Crystal  Space group  Case  Functional  Remark  Conduction-band effective mass [m_e]  experimental value
monoclinic InScAl₂S₆  Cm, no. 8  -  DFT (r2SCAN)  -  0.46  -
HfZr2TiO8  Amm2  -  SCAN  doubtful  2.69  -
γ-Si₃N₄  Fd3̄m, no. 227  -  PBEsol+D3  -  0.37  Si3N4 (amorphous): electron mass 0.5 m_e (film, approximate value)
trigonal Ga₂Al₃BN₆  P3m1, no. 156  -  DFT (r2SCAN)  -  0.29  -
orthorhombic HfSO₅  Pnma, no. 62  -  DFT (PBE)  -  0.93  -
rosiaite-type PbSb₂O₆  -  -  DFT (PBEsol)  -  0.40  -
trigonal Rb₄TiPtBr₁₂  P3̄m1, no. 164  biaxially strained by -0.8% in the (0001) plane  DFT (PBEsol)  -  0.73  -
rhombohedral MgCd₂Zn₃O₆  R3, no. 146  -  DFT (PBE)  -  0.14  -
monoclinic ZrSn₃O₈  P2, no. 3  constrained to the Sn₃GeO₈ lattice  DFT (PBEsol)  -  0.33  -
Mg2PCl  P3m1  -  SCAN  -  0.31  -
monoclinic GaAl₂B₃N₆  Cm, no. 8  -  PBE+D3(BJ)  doubtful  0.61  -
rhombohedral LiSbSe₂  R3̄m, no. 166  -  PBE+D3  -  0.17  -
tetragonal InGaAl₂Sb₄  P4̄m2, no. 115  -  DFT (PBE)  doubtful: the gap is so narrow that the bands may be inverted  0.02  -
Mg2Zn2Se3Te  P3m1  -  DFT (LDA)  -  0.11  -
monoclinic Ga₃AlN₄  Pm, no. 6  under an applied pressure of 4 GPa  DFT (PBE)  -  0.22  -
orthorhombic Na₂MgSe₂  Ibam, no. 72  [001] axis strained uniaxially by +1.2%  LAK  -  0.25  -